Calculations on the (001) surface of LuHfTaO6 (space group P21/c) with band alignment (HSE06, as a correction to r2SCAN) yield a barrier for electrons from GaAs by HSE06 of 1.66 eV, a barrier for holes from GaAs by HSE06 of 3.08 eV and a limiting barrier from GaAs by HSE06 at the most stable face of 1.66 eV.
Calculations on a (001) slab of Ca2HfZrO6 (space group P21/c) (against: GaAs) with band alignment (HSE06, as a correction to r2SCAN) (remark: from the mean of two faces 1.4 eV apart; about 1.2 eV less on a face of like energy) yield a barrier for electrons from GaAs by HSE06 of 3.48 eV.
With band alignment (HSE06, as a correction to r2SCAN), we obtain for a (11-20) slab of YAlO3 (space group R-3c) (against: GaAs) (remark: about 0.8 eV more on a face of like energy) a barrier for electrons from GaAs by HSE06 of 3.00 eV.
Calculations on a (11-20) slab of Ca2DyTaO6 (space group R3) (against: GaAs) with band alignment (HSE06, as a correction to r2SCAN) (remark: a learned potential puts a cut that couldn't be used 0.33 J/m² lower; 4f levels left out) yield a barrier for electrons from GaAs by HSE06 of 2.78 eV, a barrier for holes from GaAs by HSE06 of 2.20 eV and a limiting barrier from GaAs by HSE06 at the most stable face of 2.20 eV.